Computed values

Task: estimate the LC-ωPBE result for a Si dangling bond (backed by two Si and one O) near the interface of HfSiO4 on Si(001) (0.7 Å into the Si from interface 1, the upper (001) face of Si against HfSiO4, total charge 0, reaction: Si• + H2O → Si-OH + H) (remark: one path at one site in one model; the released atom ends up bonded, not free; more than one step, with one saddle converged; not checked against measurements).
Answer: energy of the transition state relative to the neutral dangling bond alone and H2O in the gas 0.70 eV